Calculated properties

When the point defect Y(Al) in ordered Ga0.75Al0.25P (P-43m) (an ordered alloy) is calculated with DFT-r2SCAN, the net atomic charge of Y from Bader analysis, defect charge state 0 is 1.83 e.
We ran r2SCAN+rVV10 on the point defect Y(Bi) in BiSbTe3 (P2/m) (an ordered alloy) and found that its net atomic charge of Y from Bader analysis, defect charge state 0 is 1.83 e.